Simulation summary

compound & symmetry & theory & energy of the cheapest swap of two unlike atoms [eV] \\
\hline
Au3TaTe4 & P-43m & r2SCAN+rVV10 & 2.42 \\